Calculated properties

formula	symmetry	functional	calculated minimum direct band gap [eV]
K3Na3H2Te2	R-3m	hybrid DFT (HSE06)	3.57